Calculated properties

## Au6BBi2 [Fm-3m, no. 225]
rev-vdW-DF2 results
ΔH_f: 0.17 eV atom⁻¹